O12Sr4TaTi3 (space group Im-3m, #229), neutral B at an interstitial site (B_i), 40-atom supercell, referenced to the pure elements
functional: PBEsol
defect formation enthalpy ΔH_f: 4.88 eV

BiInS2 (space group P2_1/m, #11)
functional: rev-vdW-DF2
DOS within ~0.2 eV of E_F: 0.155 states/eV per atom

Ag2Zn8Ga (space group C2/m), (001) surface, 6.3 Å film
functional: HISS
remark: doubtful: the k-mesh, or the interpolation on it, may be too coarse
workfunction: 4.35 eV

CdMgSe3Zn (space group Imm2, #44)
functional: HISS
calculated minimum direct band gap: 2.707 eV

CaFeC (space group P4/nmm)
functional: MACE-MPA-0 (machine-learned potential)
G_VRH: 34.97 GPa
Hill-averaged Young's modulus: 88.01 GPa
C11: 179.9 GPa
C12: 29.56 GPa
C13: 24.56 GPa
C33: 75.11 GPa

Hf2Ni9As (space group P4/mmm), P substituting for As, 1 in 4
functional: SOGGA
remark: doubtful: it includes the strain energy of another functional's geometry
substitutional energy: -0.42 eV

AgPS (space group Pnma, #62), (100) facet, 11.8 Å thick layer
functional: HISS
calculated minimum direct band gap: 1.498 eV

Br2CoH4O2 (space group C2/m, #12), neutral O interstitial (O_i), 27-atom simulation cell
functional: r2SCAN
calculated ε(lowest unoccupied) − ε(highest occupied): 1.398 eV